Computed values

| formula | case | theory | remark | result |
|---|---|---|---|---|
| 4H-SiC (P63mc) at a substitutional N doping level of 7.6×10²⁰/cm³ (1.56% of Si lattice sites) | periodic array of neutral dopants, site beside 4 C (quasi-cubic), at the undoped r2SCAN lattice, site symmetry m, no spin-orbit coupling | DFT (r2SCAN) | not checked against measurements; another form is close in energy, and other methods may prefer it | calculated mean energy of the lowest minority-spin impurity band in the gap (above the valence band edge) 0.21 eV; calculated bottom of the lowest minority-spin impurity band in the gap (above the valence band edge) 0.07 eV; calculated top of the lowest minority-spin impurity band in the gap (above the valence band edge) 0.38 eV; occupation of the lowest in-gap minority-spin impurity band 100 %; share on N of the lowest minority-spin impurity band in the gap 19 %; contribution from atoms neighbouring the N impurity to the lowest-lying minority-spin defect band in the gap 25 % |
| 4H-SiC (P63mc) with Al on 2.08% of the C sites (1.0×10²¹ cm⁻³) | periodic array of neutral dopants, site beside 4 Si (hexagonal), at the undoped r2SCAN lattice, site symmetry 3m, no spin-orbit coupling | HSE06 on r2SCAN geometries | not checked against measurements; another form is close in energy, and other methods may prefer it; the valence band edge is ill-defined | calculated mean energy of the lowest minority-spin impurity band in the gap (above the valence band edge) 0.94 eV; calculated bottom of the lowest minority-spin impurity band in the gap (above the valence band edge) 0.91 eV; calculated top of the lowest minority-spin impurity band in the gap (above the valence band edge) 0.95 eV; occupation of the lowest in-gap minority-spin impurity band 100 %; share on Al of the lowest minority-spin impurity band in the gap 20 %; contribution from atoms neighbouring the Al impurity to the lowest-lying minority-spin defect band in the gap 31 % |
| hexagonal SiC (4H, P6₃mc) with 3.0×10²¹ Bi atoms/cm³ occupying 6.25% of the C positions | periodic array of neutral dopants, site beside 4 Si (hexagonal), at the undoped r2SCAN lattice, site symmetry 3m, no spin-orbit coupling | LAK on r2SCAN geometries | not checked against measurements; another form is close in energy, and other methods may prefer it; the valence band edge is ill-defined | calculated mean energy of the lowest minority-spin impurity band in the gap (above the valence band edge) 0.46 eV; calculated bottom of the lowest minority-spin impurity band in the gap (above the valence band edge) 0.07 eV; calculated top of the lowest minority-spin impurity band in the gap (above the valence band edge) 0.95 eV; occupation of the lowest in-gap minority-spin impurity band 100 %; share on Bi of the lowest minority-spin impurity band in the gap 31 %; contribution from atoms neighbouring the Bi impurity to the lowest-lying minority-spin defect band in the gap 19 % |
| 3C-SiC (F-43m) containing 1.5×10²¹ cm⁻³ of substitutional Ga_C (3.12% of the C sublattice) | periodic array of neutral dopants, at the undoped r2SCAN lattice, no spin-orbit coupling | TASK on r2SCAN geometries | not checked against measurements; the valence band edge is ill-defined | calculated mean energy of the lowest minority-spin impurity band in the gap (above the valence band edge) 0.90 eV; calculated bottom of the lowest minority-spin impurity band in the gap (above the valence band edge) 0.73 eV; calculated top of the lowest minority-spin impurity band in the gap (above the valence band edge) 1.40 eV; occupation of the lowest in-gap minority-spin impurity band 96 %; share on Ga of the lowest minority-spin impurity band in the gap 32 %; contribution from atoms neighbouring the Ga impurity to the lowest-lying minority-spin defect band in the gap 26 % |
| hexagonal SiC (4H, P6₃mc) with 1.3×10²¹ In atoms/cm³ occupying 2.78% of the C positions | periodic array of neutral dopants, site beside 4 Si (hexagonal), at the undoped r2SCAN lattice, site symmetry 3m, no spin-orbit coupling | HSE06 on r2SCAN geometries | not checked against measurements; another form is close in energy, and other methods may prefer it | calculated mean energy of the lowest minority-spin impurity band in the gap (above the valence band edge) 1.37 eV; calculated bottom of the lowest minority-spin impurity band in the gap (above the valence band edge) 1.22 eV; calculated top of the lowest minority-spin impurity band in the gap (above the valence band edge) 1.39 eV; occupation of the lowest in-gap minority-spin impurity band 100 %; share on In of the lowest minority-spin impurity band in the gap 31 %; contribution from atoms neighbouring the In impurity to the lowest-lying minority-spin defect band in the gap 27 % |
| hexagonal SiC (4H, P6₃mc) with 1.0×10²¹ Ga atoms/cm³ occupying 2.08% of the C positions | periodic array of neutral dopants, site beside 4 Si (hexagonal), at the undoped r2SCAN lattice, site symmetry 3m, no spin-orbit coupling | LAK on r2SCAN geometries | not checked against measurements; another form is close in energy, and other methods may prefer it; the valence band edge is ill-defined | calculated mean energy of the lowest minority-spin impurity band in the gap (above the valence band edge) 0.78 eV; calculated bottom of the lowest minority-spin impurity band in the gap (above the valence band edge) 0.75 eV; calculated top of the lowest minority-spin impurity band in the gap (above the valence band edge) 0.80 eV; occupation of the lowest in-gap minority-spin impurity band 100 %; share on Ga of the lowest minority-spin impurity band in the gap 30 %; contribution from atoms neighbouring the Ga impurity to the lowest-lying minority-spin defect band in the gap 26 % |
| 3C-SiC (F-43m) containing 3.0×10²¹ cm⁻³ of substitutional Ga_C (6.25% of the C sublattice) | periodic array of neutral dopants, at the undoped r2SCAN lattice, no spin-orbit coupling | TASK on r2SCAN geometries | not checked against measurements; its carriers are neither clearly free nor bound; the valence band edge is ill-defined | calculated mean energy of the lowest minority-spin impurity band in the gap (above the valence band edge) 0.76 eV; calculated bottom of the lowest minority-spin impurity band in the gap (above the valence band edge) 0.55 eV; calculated top of the lowest minority-spin impurity band in the gap (above the valence band edge) 1.51 eV; occupation of the lowest in-gap minority-spin impurity band 97 %; share on Ga of the lowest minority-spin impurity band in the gap 33 %; contribution from atoms neighbouring the Ga impurity to the lowest-lying minority-spin defect band in the gap 27 % |
| hexagonal SiC (4H, P6₃mc) with 1.3×10²¹ N atoms/cm³ occupying 2.78% of the Si positions | periodic array of neutral dopants, site beside 4 C (quasi-cubic), at the undoped r2SCAN lattice, site symmetry m, no spin-orbit coupling | LAK on r2SCAN geometries | not checked against measurements; another form is close in energy, and other methods may prefer it; the valence band edge is ill-defined | calculated mean energy of the lowest minority-spin impurity band in the gap (above the valence band edge) 0.29 eV; calculated bottom of the lowest minority-spin impurity band in the gap (above the valence band edge) -0.17 eV; calculated top of the lowest minority-spin impurity band in the gap (above the valence band edge) 0.64 eV; occupation of the lowest in-gap minority-spin impurity band 100 %; share on N of the lowest minority-spin impurity band in the gap 20 %; contribution from atoms neighbouring the N impurity to the lowest-lying minority-spin defect band in the gap 27 % |